Computed values

lithium bismuthate (LiBiO3) in C2/m by HSE -> calculated energy gap 2.43 eV [lab value: LiBiO3 (Pccn): optical gap = 1.7 eV (diffuse reflectance)]